GGA-PBEsol gives Ca₂ScBiSn₂O₉ in Cmmm, No. 65 an optical transition energy (median) of 6.103 eV.
GGA-PBEsol predicts that NaZrPO₅ in C2/c, No. 15 (+3.6% (001) biaxial strain, out-of-plane dimension fixed) has an optical transition energy (median) of 8.928 eV, an elastic strain energy of 19.14 meV/atom and an average in-plane stress (σxx + σyy)/2 (tensile > 0) of 6.710 GPa.
r²SCAN gives Ag₄C₄N₄Te₃S in Pm, No. 6 (biaxially strained by +3% in the (001) plane) an optical transition energy (median) of 5.621 eV.
r2SCAN+D3(BJ) predicts that montroydite (mercury oxide) in Pnma, No. 62 has an optical transition energy (median) of 5.706 eV.
GGA-PBEsol gives CdSc₂SnO₆ in R3, No. 146 an optical transition energy (median) of 7.449 eV.
HSE predicts that InGa₂AlSb₄ in Aem2, No. 39 has an optical transition energy (median) of 3.760 eV.
r²SCAN gives NaBaAgHfS4 in P-42c an optical transition energy (median) of 5.993 eV.
r²SCAN predicts that Y₂InGa₂N₅ in I4mm, No. 107 (at the lattice parameters of Sc₂InGa₂N₅) has an optical transition energy (median) of 6.303 eV.
r²SCAN predicts that BaCaO2 in P4/nmm has an optical transition energy (median) of 7.717 eV.
r²SCAN gives BeHgCdS₃ in Imm2, No. 44 (at the lattice parameters of BeHgZnS₃) an optical transition energy (median) of 6.446 eV.
rev-vdW-DF2 gives Ta₃SBr₇ in Cm, No. 8 ([010] axis strained uniaxially by -3%) an optical transition energy (median) of 4.316 eV, an elastic strain energy of 7.623 meV/atom and a uniaxial stress (tension positive) of -3.267 GPa.
TASK predicts that Sr₄TaNbN₂O₆ in Amm2, No. 38 has an optical transition energy (median) of 8.075 eV.
rev-vdW-DF2 predicts that alpha-CO in P213 (-1.2% uniaxial strain along [001]) has an optical transition energy (median) of 10.05 eV, an elastic strain energy of 0.034 meV/atom and a uniaxial stress (tension positive) of -0.024 GPa.
r2SCAN+rVV10 predicts that CdHgGe₂P₃As in P1, No. 1 has an optical transition energy (median) of 3.414 eV.
HSE06+BSE predicts that cinnabar-type mercuric telluride has an optical transition energy (median) of 3.058 eV.
GGA-PBEsol predicts that Al4CO4 in Cmc21 has an optical transition energy (median) of 8.780 eV.
HSE06+BSE predicts that SnPtSSe3 in Cm has an optical transition energy (median) of 3.558 eV.
revTPSS predicts that BaSb₃ in P2₁/c, No. 14 has an optical transition energy (median) of 1.867 eV.
r²SCAN gives Li₂AgF₃ in P3̄m1, No. 164 (at 4.5 gigapascals) an optical transition energy (median) of 10.01 eV.
GW (G₀W₀@HSE06) gives Mg₄SSe₂Te in Aem2, No. 39 an optical transition energy (median) of 7.544 eV.
rev-vdW-DF2 gives beta-tin(II) sulfide in Cmcm, No. 63 ([010] axis strained uniaxially by +0.8%) an optical transition energy (median) of 2.493 eV, an elastic strain energy of 0.204 meV/atom and a uniaxial stress (tension positive) of 0.407 GPa.
rev-vdW-DF2 gives AuS₂Cl in C222₁, No. 20 ([100] axis strained uniaxially by +0.5%) an optical transition energy (median) of 2.172 eV, an elastic strain energy of 0.160 meV/atom and a uniaxial stress (tension positive) of 0.493 GPa.
TASK gives lead titanium oxide (PbTiO₃) in R3c, No. 161 an optical transition energy (median) of 7.131 eV.
r2SCAN-L gives As₄Se₂S₃ in C2/c, No. 15 an optical transition energy (median) of 3.813 eV.